When the Ga PKA in GaSb (space group F4̄3m) (bonded to 4 Sb, 144-atom cell at 0 K, kicked along [1 1 0.17], 28° from pointing at a bonded neighbour, on a line that passes 0.5 Å from the Ga atom 4.3 Å ahead, one trajectory after a recoil of 11.9 eV) is calculated with r²SCAN molecular dynamics, the kinetic energy of the struck atom (at 657.29 fs) is 0.04 eV.
We ran r²SCAN molecular dynamics on the F PKA in AlF₃ (α-AlF3 structure, bonded to 2 Al, 176-atom cell at 0 K, kicked along [-0.58 -0.37 0.94 1], 82° from pointing at a bonded neighbour, on a line that passes 0.9 Å from the F atom 2.8 Å ahead, one trajectory after a recoil of 18.8 eV) and found that its kinetic energy of the struck atom (at 340.91 fs) is 0.10 eV.
We ran r²SCAN molecular dynamics on the N PKA in BN (hexagonal BN structure, bonded to 3 B, 192-atom cell at 0 K, at r2SCAN+rVV10's lattice, kicked along [1 -0.55 -0.45 -0.43], 45° from pointing at a bonded neighbour, on a line that passes 0.6 Å from the N atom 5.0 Å ahead, one trajectory after a recoil of 24.8 eV) and found that its kinetic energy of the struck atom (at 26.42 fs) is 2.03 eV, its kinetic energy of the struck atom (at 39.91 fs) is 1.94 eV, its kinetic energy of the struck atom (at 59.09 fs) is 0.23 eV, its kinetic energy of the struck atom (at 87.46 fs) is 0.17 eV and its kinetic energy of the struck atom (at 130.4 fs) is 0.12 eV.
We ran r²SCAN molecular dynamics on a recoiling O atom in Si2N2O (sinoite structure, axes c < b < a, bonded to 2 Si, 200-atom cell at 0 K, kicked along [-0.39 1 -0.21], 48° from pointing at a bonded neighbour, on a line that passes 0.6 Å from the N atom 2.6 Å ahead, one trajectory after a recoil of 22.6 eV) and found that its kinetic energy of the struck atom (at 27.6 fs) is 5.68 eV, its kinetic energy of the struck atom (at 41.95 fs) is 1.99 eV, its kinetic energy of the struck atom (at 63.44 fs) is 0.59 eV, its kinetic energy of the struck atom (at 92.28 fs) is 0.30 eV, its kinetic energy of the struck atom (at 138.72 fs) is 0.25 eV and its kinetic energy of the struck atom (at 210.78 fs) is 0.03 eV.
When a recoiling S atom in MoS2 (2H polytype, bonded to 3 Mo, 150-atom cell at 0 K, at r2SCAN+rVV10's lattice, kicked about 3° off the line of one of its bonds, away from that neighbour, 98° from pointing at a bonded neighbour, 133° from the c axis, on a line that passes 0.2 Å from the S atom 4.8 Å ahead, one trajectory after a recoil of 9.09 eV) is calculated with r²SCAN molecular dynamics, the kinetic energy of the struck atom (at 4.37 fs) is 8.57 eV, the kinetic energy of the struck atom (at 5.93 fs) is 8.21 eV, the kinetic energy of the struck atom (at 9.18 fs) is 7.36 eV, the kinetic energy of the struck atom (at 12.61 fs) is 6.39 eV, the kinetic energy of the struck atom (at 18.29 fs) is 4.90 eV and the kinetic energy of the struck atom (at 27.29 fs) is 3.12 eV.
When a recoiling Ga atom in InGaAs2 (CuAu-ordered zinc blende structure, bonded to 4 As, 144-atom cell at 0 K, kicked along [-0.75 1 0.93], 65° from pointing at a bonded neighbour, on a line that passes 2.0 Å from the In atom 3.6 Å ahead, one trajectory after a recoil of 8.29 eV) is calculated with r²SCAN molecular dynamics, the kinetic energy of the struck atom (at 58.42 fs) is 3.34 eV, the kinetic energy of the struck atom (at 89.14 fs) is 1.50 eV, the kinetic energy of the struck atom (at 135.65 fs) is 0.63 eV, the kinetic energy of the struck atom (at 195.65 fs) is 0.31 eV, the kinetic energy of the struck atom (at 293.15 fs) is 0.09 eV and the kinetic energy of the struck atom (at 435.65 fs) is 0.01 eV.